r2SCAN+rVV10 predicts that BF3 on the 2×1 Si(100) surface, each dimer half OH- and half H-terminated, with the OH ends all on one side of the row (coverage 0.85 per nm², intact) (remark: some Bader basins are ill defined) has an adsorbate net charge from Bader analysis of -0.08 e.
rev-vdW-DF2 predicts that Ru(CH2CHCHCH)(PhEt) adsorbed on Ru(0001) (PhEt: ethylbenzene) has a q_ads (Bader) of -0.26 e, a work function change upon adsorption at one adsorbate per 1.59 nm² of -1.22 eV and a highest harmonic vibrational frequency of the adsorbate of 3111 cm⁻¹.
r2SCAN+rVV10 predicts that Hf(OiPr)4 adsorbed on amorphous SiO2 with 2.1 OSiMe3 and 2.1 OH per nm² (coverage 0.69 per nm², intact) (remark: one small patch, and a learned potential made the glass; the surface is metastable, as it has a lower form; at best metastable, as a reacted form is lower in r2SCAN+rVV10) has an adsorbate net charge from Bader analysis of 0.01 e and an adsorption-induced vacuum level shift of 0.05 eV.
r2SCAN+rVV10 predicts that AlCl3 on fluorinated α-Al2O3(0001) with 15.3 bridging F/nm² (coverage 0.73 per nm², intact) has an adsorbate net charge from Bader analysis of 0.04 e and an adsorption-induced vacuum level shift of 0.33 eV.